Task: estimate the transition-state theory on r2SCAN+rVV10 result for the reaction O-H* + Hf(NMe2)4 → O-Hf(NMe2)3* + HNMe2 (Hf(NMe2)4 = tetrakis(dimethylamido)hafnium) at a full inhibitor layer of imidazole (bound by imidazole + OH* → C3H3N2* + H2O; 3.3 per nm²), less one molecule per cell, on amorphous HfO<sub>2</sub> film surface with an areal OH density of 6.7/nm² (in-plane cell area 1.19 nm², pressure of the gas 10 Pa) (remark: not checked against measurements; from a constrained structure, not a true saddle; one patch of a glass that a learned potential made; with estimated vibrations).
Answer: log₁₀ of the net reaction rate per surface site (s⁻¹) at 150 °C, side reactions ignored 4.1, log₁₀ of the net reaction rate per surface site (s⁻¹) at 250 °C, side reactions ignored 4.1 and log₁₀ of the net reaction rate per surface site (s⁻¹) at 350 °C, side reactions ignored 3.6